At the LDA level, 1T-SnSe2 (P-3m1) (+4.5% uniaxial strain along [11-20]) (remark: without LO-TO splitting) shows a highest Γ-point phonon frequency of 233 cm⁻¹.

At the r²SCAN level, PtMnO3 (R-3, No. 148) (remark: without LO-TO splitting) shows a highest Γ-point phonon frequency of 594 cm⁻¹.